Simulation summary

DFT (r2SCAN) gives an O atom (bonded to 2 Ga and 1 Zn; 3.78 Å from the defect) at an O vacancy (charge +2; the missing O was bonded to 1 In, 1 Ga and 2 Zn; nearest metals Ga at 1.9 Å, In at 2.1 Å, Zn at 2.5 Å, Zn at 2.5 Å and In at 3.7 Å) in amorphous InGaZnO4 (cooled at 3 K/ps) (remark: not checked against measurements; a learned potential made the glass; without the cell's charged background, about 0.2 eV higher per unit of positive charge; with the core hole its sign may differ) a ΔEB(O 1s, initial state) with respect to the pristine-film O average of 0.34 eV and an O 1s binding energy shift without final-state effects, relative to the same atom in the absence of the defect of 0.07 eV.
DFT (r2SCAN) gives F on O's site in MgAl2O4 spinel (Fd-3m) a Bader charge of the F atom in charge state +1 of -0.95 e and a Bader charge of the F atom in charge state -1 of -1.02 e.